Simulation summary

Within PBEsol, Li2TaNbO6 in R-3 (-1.5% uniaxial strain along [11-20]) is found to have a strain energy of 1.832 meV per atom and a uniaxial stress σ (positive in tension) of -3.321 GPa.